Calculated properties

crystal, system, functional, remark, relative energy of the final state (zero = neutral passivated site alone + H2O gas) [eV]
a Ga dangling bond (backed by three N) near the interface of SiO2 on the polar faces of Al0.25Ga0.75N, "0.6 Å into the Al0.25Ga0.75N from interface 1, the metal face, (0001), of Al0.25Ga0.75N against SiO2, total charge 0, reaction: among the atoms of Ga-Cl + H2O, a step that breaks Al-Cl and forms Al-O", r²SCAN+rVV10, one path at one site in one model; may include a change elsewhere in the stack; not checked against measurements, -1.76
O₂Si-back-bonded Si dangling bond near the SiO2/Si(110) interface, "1.4 Å into the amorphous SiO2 from interface 1, total charge 0, reaction: Si-F + H2O → Si-OH + HF", HISS, one path at one site in one model; the products have a lower arrangement; not checked against measurements, 0.79